{"compound": "BaYCu10", "space_group": "No. 47", "method": "DFT-r2SCAN", "E_f [eV per atom]": -0.1}
{"compound": "CuCoS4", "space_group": "No. 14", "method": "DFT-r2SCAN", "mean Cu Bader volume [Å^3]": 10.8, "mean Co Bader volume [Å^3]": 9.8, "mean S Bader volume [Å^3]": 17.3}
{"compound": "Ta2BP", "space_group": "No. 194", "method": "DFT-r2SCAN", "tantalum 5d occupation number per atom": 4.0, "E_F-referenced center of mass of the occupied Ta 5d partial DOS [eV]": -3.48, "boron 2p occupation number per atom": 2.6, "E_F-referenced center of mass of the occupied B 2p partial DOS [eV]": -3.42, "phosphorus 3p occupation number per atom": 3.6, "E_F-referenced center of mass of the occupied P 3p partial DOS [eV]": -4.20}
{"compound": "Sm2Be2GeO7", "space_group": "P-421m", "method": "DFT-r2SCAN", "rigidity modulus [GPa]": 86.5, "E [GPa]": 221, "lateral contraction ratio ν": 0.28, "density [g/cm^3]": 6.12, "bulk modulus under hydrostatic loading [GPa]": 163, "universal elastic anisotropy index": 0.05}